Computed values

| crystal | functional | remark | log10(k_∞/cm³ molecule⁻¹ s⁻¹) at 100 °C | log10(k_∞/cm³ molecule⁻¹ s⁻¹) at 200 °C | log10(k_∞/cm³ molecule⁻¹ s⁻¹) at 300 °C | log10(k_∞/cm³ molecule⁻¹ s⁻¹) at 400 °C |
|---|---|---|---|---|---|---|
| gas-phase formation of WH2F4 and AlH2F from WHF5 and AlH3 via ligand exchange | transition-state theory with Eckart tunneling on r2SCAN-D4//ωB97X-D3(BJ) | not checked against measurements; in ωB97M-V at 300 °C it's limited by collisions, so only an upper bound; one step's saddle wasn't found in DFT; overstated, as the saddle lies below the reactants; the pair may be trapped as a complex | -9.4 | -9.3 | -9.3 | -9.2 |